Calculated properties

Compound & Symmetry & System & Functional & Result \\
\hline
RbHB2P2O9 & P2_1/c, No. 14 & 300 K & r²SCAN & 50% quantile of the κL-weighted phonon frequency distribution 144 cm^-1; 90% quantile of the κL-weighted phonon frequency distribution 505 cm^-1 \\
Ga5Mn2 & P4/mbm, No. 127 & 600 K & r²SCAN & median mean free path of heat-carrying phonons 3.8 nm; median group speed of heat-conducting phonon modes 2.0 km s⁻¹; median τ of heat-carrying phonons 1.8 ps \\
Ca3SiN3F & C2/c & holes & HSE06+SOC & S (900 K, doping 1e+18 cm⁻³) 819 μV/K; S (900 K, doping 1e+19 cm⁻³) 621 μV/K; S (900 K, doping 1e+20 cm⁻³) 423 μV/K; S (900 K, doping 1e+21 cm⁻³) 227 μV/K \\
LaHf2Ir2 & I4/mmm & - & PBEsol+SOC & electron–phonon coupling constant λ 0.50; proportion of the total e-ph coupling strength λ carried by the three lowest-lying branches 46 %; SC transition temperature (Tc) 0.70 K; anisotropic superconducting transition temperature 0.81 K; critical temperature Tc estimated with McMillan's equation 0.83 K; critical temperature Tc estimated with the Allen–Dynes equation 0.84 K \\